DFT results

Crystal	Space group	System	Method	Remark	Result
amorphous 5:1:3 indium-gallium-zinc oxide	-	Zn atom (with a share of the trapped electrons; neighbours O at 2.00, 2.05 and 2.46 Å; nearest metal Zn at 2.51 Å; 1.84 Å from the defect) at an O vacancy (charge 0; the missing O was bonded to 2 In and 2 Zn; nearest metals Zn at 1.7 Å, Zn at 1.8 Å, In at 2.4 Å, In at 2.7 Å and Zn at 2.7 Å)	HSE06 on r2SCAN geometries	such values missed their lab check; a learned potential made the glass	quadrupole coupling C_Q of ⁶⁷Zn 31.4 MHz; field-gradient asymmetry η 0.66
t-BaTiO<sub>3</sub>(001) (space group P4mm) between Ni-terminated NiAl(001) electrodes in short circuit	-	16 cation planes thick, ending in TiO2 below and BaO above, CsCl-type NiAl strained to fit the film, abrupt single-domain model, polarized toward the top interface	r2SCAN+rVV10	not checked against measurements; a band edge is near the Fermi level in r2SCAN+rVV10, so carriers may spill into the film	out-of-plane zero-field polarization of the structure in the film's middle 34.0 μC/cm²; electric displacement field in the film's middle 34.0 μC/cm²
Si on Hf's site in a stack of amorphous HfO2 and amorphous SiO2 between TiN(001) electrodes with 1.7 more O per nm²	-	3.4 Å from the electrode's outer plane at interface 1 (with the amorphous HfO2), in the amorphous HfO2, at a site bonded to 1 N + 6 O, 8.6×10¹³ per cm²	hybrid DFT (HSE06)	one site in one model; a hybrid's energy for a metal is a doubtful reference; not checked against measurements	formation energy at the electrode's Fermi level (against Si and hcp Hf) 2.95 eV
gas-phase reaction BMe2(NHtBu) → BMe2(NH2) + Me2C=CH2	-	-	transition-state theory on PBE0-D3(BJ)	not checked against measurements	log10 of the high-pressure rate constant in s⁻¹ (200 °C) -22.1; log10 of the high-pressure rate constant in s⁻¹ (300 °C) -15.8; log10 of the high-pressure rate constant in s⁻¹ (400 °C) -11.3
gaseous TeEt2	-	name: diethyltellurium	ωB97M-V//ωB97X-D3(BJ)	-	change in the cation's energy on relaxing from the neutral's geometry -0.03 eV
the reaction Al(C2H5)I2* → Al(C2H5)I* + I* on Al-terminated θ-CuAl2(001)	-	-	optB88-vdW//rev-vdW-DF2	the same calculation in rev-vdW-DF2 missed its lab check	activation barrier from the adsorbed reactant 0.20 eV; energy of the transition state relative to the gas-phase reactant -1.90 eV
PtSi	No. 62	free-standing [010] NW (diameter 0.57 nm), 6 atoms per repeat, as Pt3Si3	DFT (r2SCAN)	this method missed its lab check on elements' work functions; magnetic here, unlike the bulk, perhaps spuriously	work function 4.70 eV
bare W(110) surface	-	MoO2Cl2 adsorbed on a full inhibitor layer of butanal (bound by butanal → C4H7O* + ½ H2; 4.0 per nm²), 1.48 nm² cell, gas at 10 Pa	transition-state theory on rev-vdW-DF2//r2SCAN+rVV10	not checked against measurements; with estimated vibrations	log10 of the equilibrium fractional coverage by the intact molecule, ignoring reactions (400 °C) -6.6
amorphous SiO<sub>2</sub> with 4.1×10¹⁴ OH/cm²	-	reaction CF3COOH → O2CCF3* + H* (opening one of the surface's Si-O bonds), 1.45 nm² cell, gas at 10 Pa	transition-state theory on optB88-vdW//r2SCAN+rVV10	r2SCAN+rVV10 missed its lab check on sticking probabilities; a lower path may exist; one patch of a glass that a learned potential made; the product can fall back, so it assumes a further step that takes 1 s; the slab has a lower form; with estimated vibrations	log10 of the net rate per site in s⁻¹, ignoring competing reactions (150 °C) -8.2; log10 of the net rate per site in s⁻¹, ignoring competing reactions (250 °C) -9.3; log10 of the net rate per site in s⁻¹, ignoring competing reactions (350 °C) -10.2; log10 of the net rate per site in s⁻¹, ignoring competing reactions (450 °C) -10.9
Si substituting for Hf in amorphous HfO<sub>2</sub> sandwiched between Ru(0001) electrodes	-	3.0 Å from the electrode's outer plane at interface 1, at a site bonded to 5 O + 3 Ru, 10.5×10¹³ per cm²	hybrid DFT (HSE06)	one site in one model; includes another atom's leaving its site; includes a wider rearrangement of the stack; run without spin; only its sign was checked against measurements	shift of the electron barrier (positive if the effective work function rises) -0.75 eV
the transition state in the aqueous cleavage of the Ga-N bond of [Ga(OH)3-NH2]⁻ (a cluster model of GaN in an alkali) by water	-	3 further explicit waters, in pure water, hydrolysis; at this point: Ga-N breaks	ωB97M-V/SMD//B3LYP-D4	-	Ga-N Wiberg bond order (bond to the leaving group) 0.12; intrinsic atomic orbital charge on the central Ga 1.30 e; intrinsic atomic orbital charge on the leaving N -0.83 e
Nb	No. 229	free-standing (110) slab, 0.23 nm thick,, 1 atomic layer, 300 K, current along [001]	RPBE on rescaled r2SCAN geometries	not checked against measurements	ballistic conductance per width 8.04 G₀/nm; ballistic conductance per cross-sectional area 2.64 ×10¹⁵ S/m²; ratio to the bulk's ballistic conductance per area 1.39; ratio to the bulk's conductivity (at the same constant relaxation time) 1.54
wurtzite ZnO	No. 186	defect pair of Li incorporated on the Zn sublattice and a Zn monovacancy, charge -2, spin 1/2, about C1 symmetry	hybrid DFT (HSE06)	-	net spin on all the Li atoms 0.00 electrons; net spin on all the O atoms 0.99 electrons; net spin on all the Zn atoms 0.01 electrons
aqueous Ge(OH)F<sub>2</sub>-OGe(OH)<sub>3</sub> + HCl reaction (Ge–O cleavage, GeO<sub>2</sub> cluster model)	-	3 further explicit waters, etchant at 1 mol/L, its parts already together, associative path	PBE0-D3(BJ)/SMD//B3LYP-D4	this method missed its lab check	Gibbs energy of the reactant complex relative to the separated reactants (25 °C) 1.5 kJ/mol; Gibbs energy of the first transition state relative to the separated reactants (Ge-Cl forms, 25 °C) 14.1 kJ/mol; Gibbs energy of the first intermediate relative to the separated reactants (adduct, 25 °C) -12.3 kJ/mol; Gibbs energy of the second transition state relative to the separated reactants (Ge-O forms and H transfer, 25 °C) 19.2 kJ/mol; Gibbs energy of the second intermediate relative to the separated reactants (adduct, 25 °C) -0.9 kJ/mol; Gibbs energy of the third transition state relative to the separated reactants (2 H transfers, 25 °C) 13.2 kJ/mol
gas-phase abstraction Ru(Me-amd)2(CO)2 + H → Ru(CH3NC(CH2)NCH3)(Me-amd)(CO)2 + H2	-	Me-amd: N,N'-dimethylacetamidinate	r2SCAN-D4//ωB97X-D3(BJ)	the same calculation in ωB97M-V missed its lab check on activation energies	activation enthalpy at 298 K (from separated reactants, doublet path) -2.6 kJ/mol
the gas-phase dissociative ionization e⁻ + NbMe5 → NbMe4⁺ + CH3 + 2 e⁻	-	-	ωB97M-V//ωB97X-D3(BJ)	not checked against measurements	thermochemical threshold energy at 0 K 8.08 eV